Simulation summary

Q: What does PBE give for Cd2In3GaO8 (space group R-3m)?
A: The m$_e$* is 0.15 mₑ.

Task: estimate the GFN1-xTB (tight binding) result for As$_2$Ga$_4$PSb (space group P-42m, No. 111).
Answer: average volume per atom 24.8 Å³ per atom

Q: What does r2SCAN give for Mg2SnSiN4 (space group C2) (+1.2% biaxial strain in the (001) plane)?
A: The directionally averaged hole effective mass (harmonic mean) is 4.083 mₑ, the strain energy per atom is 2.990 meV/atom and the mean in-plane normal stress in the tension-positive convention is 3.429 GPa.

Task: estimate the PBE result for K2Fe21C6 (space group Fm-3m).
Answer: average volume per atom 10.7 Å³ per atom

Task: estimate the PBEsol result for HfSe$_4$V (space group Cmmm, No. 65) (+3% uniaxial strain along [100]).
Answer: magnetization M 0.16 Bohr magnetons per atom

Q: What does PBE give for W2MoGeSi5 (space group Cm) (+0.75% biaxial strain in the (001) plane)?
A: The longest Si bond length in the first coordination shell is 2.723 Å and the strain perpendicular to the (001) plane is -0.266 %.

Task: estimate the LDA result for Co3Pt3PdZn (space group P4mm).
Answer: magnetization M 0.82 Bohr magnetons per atom

Q: What does PBE give for Sr2HfTiO6 (space group Amm2) (remark: doubtful)?
A: The m$_e$* is 2.22 mₑ.